Computed values

compound	case	functional	remark	result
amorphous InGaZnO4 cooled from the melt at 3 K/ps	O atom (bonded to 3 In and 1 Zn; 2.76 Å from the defect) at an O vacancy with one H 2.2 Å away (charge -1; as H on metal; the missing O was bonded to 2 Ga and 1 Zn; the metals nearest to the vacant site are Ga at 1.6 Å, Ga at 1.6 Å, Zn at 2.1 Å, Ga at 3.2 Å and Zn at 3.4 Å)	r2SCAN meta-GGA	such values missed their lab check; a learned potential made the glass; metals trap two of the electrons, and in HSE06 such forms are almost never as stable as charge +1	quadrupole coupling C_Q of ¹⁷O -1.55 MHz; field-gradient asymmetry η 0.75
amorphous In-Ga-Zn-O (In:Ga:Zn = 1:3:2)	O atom (bonded to 2 Ga and 1 Zn; 2.93 Å from the defect) at interstitial H (charge +1; as a hydroxyl; nearest metals Ga at 2.4 Å, In at 2.6 Å, Ga at 2.7 Å, Zn at 2.9 Å and Ga at 3.2 Å)	HSE06 on r2SCAN geometries	such values missed their lab check; a learned potential made the glass	quadrupole coupling C_Q of ¹⁷O -4.65 MHz
amorphous In-Ga-Zn oxide (In:Ga:Zn = 1:2:1)	O atom (bonded to 2 In, 1 Ga and 1 Zn at 1.92 to 2.27 Å), defect-free, quenched sample 5	LAK on r2SCAN geometries	such values missed their lab check; a learned potential made the glass	quadrupole coupling C_Q of ¹⁷O -2.54 MHz
amorphous In-Zn oxide (In:Zn = 5:1)	O atom (bonded to 4 In; 3.31 Å from the defect) at an O vacancy holding one H (charge +1; as H on metal; the missing O was bonded to 3 In; nearest metals In at 1.9 Å, In at 2.0 Å, In at 2.1 Å, In at 3.6 Å and In at 3.7 Å)	r2SCAN meta-GGA	such values missed their lab check; a learned potential made the glass	quadrupole coupling C_Q of ¹⁷O -2.59 MHz; field-gradient asymmetry η 0.54